RbPdPb in F-43m by r2SCAN → cell volume per atom 36 Å³/atom
ZnGdPO in R-3m by HSE06 → cell volume per atom 17 Å³/atom